Calculated properties

VC (P-6m2) by r2SCAN meta-GGA => total magnetic moment per atom 0.41 Bohr magnetons per atom